Crystal	Symmetry	Method	Mean atomic volume [A^3/atom]
Pt3Se4Te2	C2/m	DFT (PBE)	23.8